PBEsol run on Ca4Ag4Cd (space group #139) finished: E_form = -0.30 eV/atom
r2SCANh run on TlCdO2Br (space group #11) finished: E_form = -0.85 eV/atom
r2SCAN+rVV10 run on VReO6 (space group #4) finished: E_form = -2.02 eV/atom
r2SCAN+D4 run on PH2Cl2 (space group P1), no spin finished: E_form = -0.48 eV/atom
r2SCAN run on ordered Sr0.5Ca0.5Os2As2 (space group #123), non-spin-polarized finished: E_form = -0.39 eV/atom
r2SCAN run on Zr3Pd2CuAl3 (space group #189) finished: E_form = -0.67 eV/atom
r2SCAN run on EuYb2P2 (space group #164) finished: E_form = -1.33 eV/atom
PBE run on SrCuSb (space group #194) finished: E_form = -0.71 eV/atom
r2SCAN+rVV10 run on Nb2I7Br (space group Pc), no spin finished: E_form = -0.61 eV/atom
HSE06 run on NaTa(BO3)2 (space group R-3) finished: E_form = -2.63 eV/atom
HSE06+D3 run on PdPtI4 (space group #148) finished: E_form = -0.17 eV/atom
PBE run on MoB (molybdenum monoboride) (space group #187) finished: E_form = 0.06 eV/atom; vs lab value: MoB (phase not stated): formation enthalpy -88 kJ/mol
r2SCAN run on Lu3SbF12 (space group #6) finished: E_form = -3.88 eV/atom
r2SCAN run on Re2O5(OH) (space group #38) finished: E_form = -1.59 eV/atom
r2SCAN+D4 run on Au3AsSe (space group #160) finished: E_form = -0.05 eV/atom
r2SCAN run on MgSiF6 (space group Fm-3m) finished: E_form = -3.60 eV/atom
r2SCAN run on LaMn2Ir4Si2 (space group #139) finished: E_form = -0.83 eV/atom
PBE run on NaInS2 (space group R-3m) finished: E_form = -0.88 eV/atom
r2SCAN run on LaGdF6 (space group #187) finished: E_form = -4.41 eV/atom
r2SCAN run on Sr3Rh2Si3O12 (space group #230) finished: E_form = -2.62 eV/atom
r2SCAN+rVV10 run on BaCuVSe4 (space group #82) finished: E_form = -1.16 eV/atom
r2SCAN run on LaCdIn (space group #194) finished: E_form = -0.57 eV/atom
r2SCAN run on Rb3SiF7 (space group Pm-3m) finished: E_form = -3.27 eV/atom
PBE run on C1b MnAuSn finished: E_form = -0.03 eV/atom